LaRh3Ga2 in P6/mmm, Hg substituting for Ga, 16.7% Hg
functional: SG4
electronic density of states near the Fermi level (within about 0.4 eV): 0.546 states/eV per atom

Nb$_{6}$InGa in Pm-3, #200
functional: MS-B86bl
electronic density of states near the Fermi level (within about 0.4 eV): 1.247 states/eV per atom
energy of mixing ΔE$_{mix}$ (reference states: Nb$_{3}$In and Nb$_{3}$Ga, both in space group Pm-3n): 10.85 meV per atom

Zr$_{5}$Sc$_{3}$Pb$_{8}$ in Cm, #8
functional: hybrid DFT (HSE06)
electronic density of states near the Fermi level (within about 0.4 eV): 0.393 states/eV per atom

MgMoSe$_{4}$ in P2/c, #13
functional: TPSS
electronic density of states near the Fermi level (within about 0.4 eV): 0.417 states/eV per atom

NiAu$_{5}$Cu$_{6}$ in Cmmm, #65, neutral gold vacancy defect (site 2 of 3), 36-atom cell
functional: DFT-PBEsol
electronic density of states near the Fermi level (within about 0.4 eV): 0.379 states/eV per atom

Ti$_{3}$Zn$_{2}$O in P4$_{1}$32, #213, gallium-on-zinc substitution, 1 in 8
functional: DFT (LDA)
electronic density of states near the Fermi level (within about 0.4 eV): 0.807 states/eV per atom

Ga$_{4}$NAs$_{3}$ in Amm2, #38
functional: DFT (LDA)
electronic density of states near the Fermi level (within about 0.4 eV): 0.145 states/eV per atom

Sn$_{6}$Te$_{2}$Se$_{3}$ in C2, #5
functional: DFT (r2SCAN)
electronic density of states near the Fermi level (within about 0.4 eV): 0.369 states/eV per atom

Zr$_{2}$Co in I4/mcm, #140
functional: hybrid DFT (HSE06)
electronic density of states near the Fermi level (within about 0.4 eV): 0.712 states/eV per atom
elastic constant C$_{11}$: 168.3 GPa
elastic constant C$_{12}$: 171.4 GPa
elastic constant C$_{13}$: 65.61 GPa
elastic constant C$_{33}$: 216.6 GPa
elastic constant C$_{44}$: 33.57 GPa

Ca$_{2}$AgAl$_{7}$ in P4mm, #99
functional: r2SCAN+SOC
electronic density of states near the Fermi level (within about 0.4 eV): 0.232 states/eV per atom

YTiVIr$_{2}$ in F222, #22
functional: DFT-PBEsol
remark: doubtful: it relaxed to a cell whose proportions differ from the given one's by over 8%
electronic density of states near the Fermi level (within about 0.4 eV): 0.754 states/eV per atom
G$_{Hill}$: 51.98 GPa
VRH-averaged elastic modulus E: 141.6 GPa
elastic constant C$_{11}$: 239.3 GPa
elastic constant C$_{12}$: 128.4 GPa
elastic constant C$_{13}$: 140.9 GPa

Si2Te3, neutral Si vacancy (4-fold site) in a sheet, 30-atom cell
functional: DFT (r2SCAN)
electronic density of states near the Fermi level (within about 0.4 eV): 0.318 states/eV per atom